Computed values

| crystal | symmetry | theory | average bond length from Ir to its 8 closest atoms [Å] |
|---|---|---|---|
| Ti3Ru3Ir2RhAl3 | Imm2 | r²SCAN | 2.623 |